Simulation summary

| compound | system | functional | remark | thermochemical threshold Eth(0 K) [eV] |
|---|---|---|---|---|
| gas-phase loss of neutral bis(trimethylsilyl)amido from PCl₂(hmds) on electron-impact ionization, giving PCl₂⁺ and 2 e⁻ | hmds: bis(trimethylsilyl)amido | ωB97M-V//ωB97X-D3(BJ) | not checked against measurements | 12.21 |
| gas-phase dissociative electron attachment e⁻ + W(CO)5(NMe3) → W(CO)4(NMe3)⁻ + CO | - | ωB97M-V//ωB97X-D3(BJ) | not checked against measurements | 0.50 |
| gas-phase dissociative ionization e⁻ + PtCl2(tmeda) → PtCl2⁺ + tmeda + 2 e⁻ | tmeda: tetramethylethylenediamine | r²SCAN-D4//ωB97X-D3(BJ) | not checked against measurements | 13.54 |
| the gas-phase ion-pair formation e⁻ + LaCl2(NEt2) → LaCl(NEt2)⁺ (rearranged) + Cl⁻ + e⁻ | - | CCSD(T)//ωB97X-D3(BJ) | not checked against measurements | 6.81 |
| gas-phase dissociative electron attachment e⁻ + Mg(EtCp)(NH2) → Mg(NH2)⁻ + EtCp | - | CCSD(T)//ωB97X-D3(BJ) | not checked against measurements | 2.49 |
| gas-phase dissociative ionization e⁻ + TeCl(SMe) → TeCl + SMe⁺ (rearranged) + 2 e⁻ | - | CCSD(T)//ωB97X-D3(BJ) | not checked against measurements | 10.06 |
| the gas-phase ion-pair formation e⁻ + GaMe2(hmds) → GaMe2⁺ + hmds⁻ + e⁻ | hmds: bis(trimethylsilyl)amido | PBE0-D3(BJ)//ωB97X-D3(BJ) | not checked against measurements | 7.47 |
| gas-phase dissociative ionization e⁻ + PH2(NMe2) → PH2 + NMe2⁺ (rearranged) + 2 e⁻ | - | ωB97M-V//ωB97X-D3(BJ) | not checked against measurements | 8.58 |
| gas-phase dissociative electron attachment e⁻ + Mg(OH)(hfac) → Mg(hfac) + OH⁻ | hfac: hexafluoroacetylacetonato | r²SCAN-D4//ωB97X-D3(BJ) | not checked against measurements | 3.03 |
| gas-phase dissociative electron attachment e⁻ + SiCl3(NEt2) → SiCl3 + NEt2⁻ | - | CCSD(T)//ωB97X-D3(BJ) | not checked against measurements | 3.53 |
| gas-phase dissociative ionization e⁻ + YEt2(OH) → YEt2 + OH⁺ + 2 e⁻ | - | r²SCAN-D4//ωB97X-D3(BJ) | not checked against measurements | 18.37 |
| gas-phase dissociative ionization e⁻ + Mg(SiMe3)Cl → Mg(SiMe3)⁺ + Cl + 2 e⁻ | - | ωB97M-V//ωB97X-D3(BJ) | not checked against measurements | 10.59 |
| gas-phase ion-pair formation e⁻ + MoF5(hmds) → MoF4(hmds)⁺ + F⁻ + e⁻ | hmds: bis(trimethylsilyl)amido | PBE0-D3(BJ)//ωB97X-D3(BJ) | not checked against measurements | 7.46 |
| the gas-phase dissociative ionization e⁻ + La(OH)(OEt)2 → La(OH)(OEt) + OEt⁺ (rearranged) + 2 e⁻ | - | ωB97M-V//ωB97X-D3(BJ) | not checked against measurements | 10.93 |
| the gas-phase ion-pair formation e⁻ + Ni(allyl)(hfac) → Ni(allyl)⁺ + hfac⁻ + e⁻ | hfac: hexafluoroacetylacetonato | B2GP-PLYP-D3(BJ)//ωB97X-D3(BJ) | not checked against measurements | 7.22 |
| the gas-phase ion-pair formation e⁻ + MnCp(C2H4)(CO)2 → MnCp(CO)2⁻ + C2H4⁺ + e⁻ | - | r²SCAN-D4//ωB97X-D3(BJ) | not checked against measurements; the double hybrid and the other functionals disagree | 10.03 |
| gas-phase dissociative ionization e⁻ + La(iPr-fmd)3 → La(iPr-fmd)2⁺ + iPr-fmd + 2 e⁻ | iPr-fmd: N,N'-diisopropylformamidinato | ωB97M-V//ωB97X-D3(BJ) | not checked against measurements | 9.03 |
| gas-phase dissociative ionization e⁻ + AlMe2(hmds) → AlMe2 + hmds⁺ (rearranged) + 2 e⁻ | hmds: bis(trimethylsilyl)amido | r²SCAN-D4//ωB97X-D3(BJ) | not checked against measurements | 10.37 |
| gas-phase dissociative ionization e⁻ + SeH(NHtBu) → Se(NHtBu)⁺ + H + 2 e⁻ | - | B2GP-PLYP-D3(BJ)//ωB97X-D3(BJ) | not checked against measurements | 10.28 |
| gas-phase ion-pair formation e⁻ + Zn(dmp)2 → Zn(dmp)⁻ (rearranged) + dmp⁺ (rearranged) + e⁻ | dmp: 3-dimethylaminopropyl | PBE0-D3(BJ)//ωB97X-D3(BJ) | not checked against measurements | 7.75 |
| gas-phase dissociative ionization e⁻ + BMe2(acac) → BMe(acac) + CH3⁺ + 2 e⁻ | acac: acetylacetonato | PBE0-D3(BJ)//ωB97X-D3(BJ) | not checked against measurements | 12.16 |
| gas-phase ion-pair formation e⁻ + Pt(CO)3(NMe3) → Pt(CO)2(NMe3)⁻ (as loosely held pieces) + CO⁺ + e⁻ | - | ωB97M-V//ωB97X-D3(BJ) | not checked against measurements | 14.44 |
| the gas-phase dissociative electron attachment e⁻ + Co(CO)3(NO) → Co(CO)2(NO)⁻ + CO | - | CCSD(T)//ωB97X-D3(BJ) | not checked against measurements; some of this molecule's thresholds have a large triples correction | -0.09 |
| gas-phase dissociative ionization e⁻ + GaH(NMe2)2 → GaH(NMe2) + NMe2⁺ (rearranged) + 2 e⁻ | - | B2GP-PLYP-D3(BJ)//ωB97X-D3(BJ) | not checked against measurements | 8.98 |